DFT results

WC run on Cu1 Pt7 (space group Fm3̄m, cubic) finished: calculated band gap = 0.00 eV
HSE06 run on ZnSnF₆ (zinc hexafluorostannate) (space group R3̄, rhombohedral), under biaxial strain of +1.5% in the (0001) plane finished: calculated band gap = 6.34 eV